r²SCAN run on strontium hafnium oxide SrHfO₃ (Pnma, No. 62), V_{O}[0] defect, O-rich finished: formation energy = 7.16 eV
r²SCAN run on barium zirconium nitride BaZrN₂ (P4/nmm, No. 129), V_{N}[0] defect, N-rich finished: formation energy = 3.23 eV
r²SCAN run on La₄Sc₄PS₁₀Cl (P1, No. 1), V_{Sc}[0] defect, Sc-rich finished: formation energy = 4.93 eV
r²SCAN+rVV10 run on Hg2Zn2TeSe3 (C2), neutral Hg vacancy, Hg-rich finished: formation energy = 1.77 eV
r²SCAN+rVV10 run on KLa₂AsSe₂ (P3̄m1, No. 164), V_{Se}[0] defect, Se-rich finished: formation energy = 4.45 eV
r²SCAN run on ScPt₃ intermetallic (P6₃/mmc, No. 194), V_{Sc}[0] defect, Sc-rich finished: formation energy = 5.54 eV
r²SCAN run on cation-ordered wurtzite Zn₃WN₄, V_{Zn}[0] defect, Zn-rich finished: formation energy = 4.92 eV
r²SCAN+U run on magnesium vanadium oxide MgV₃O₄ (I4/mmm, No. 139), v_{V}[0] defect, V-rich finished: formation energy = 0.60 eV
r²SCAN run on Li₂GeO₃ (C2/c, No. 15), V_{Ge}[0] defect, Ge-rich finished: formation energy = 10.23 eV
r²SCAN run on FePt8 (I4/mmm), neutral Fe vacancy, Fe-rich finished: formation energy = 2.09 eV
r²SCAN+rVV10 run on Ca₁₀Sb₂Te₇ (I4̄m2, No. 119), V_{Te}[0] defect, Te-rich finished: formation energy = 4.44 eV
r²SCAN run on lutetium yttrium copper oxide LuY₂CuO₆ (P1̄, No. 2), V_{O}[0] defect, O-rich finished: formation energy = 2.24 eV
r²SCAN run on kesterite-type Cu₂ZnSiS₄, V_{Zn}[0] defect, Zn-rich finished: formation energy = 2.40 eV
r²SCAN+rVV10 run on Mo₄SiSe₈ (F4̄3m, No. 216), V_{Mo}[0] defect, Mo-rich finished: formation energy = 1.60 eV
r²SCAN run on Ti₂Cr₂AlC₃ MAX phase, V_{Al}[0] defect, Al-rich finished: formation energy = 2.54 eV
HSE06 run on ordered Li₂Hf₀.₅Zr₀.₅O₃ (C2, No. 5), V_{O}[0] defect, O-rich finished: formation energy = 6.84 eV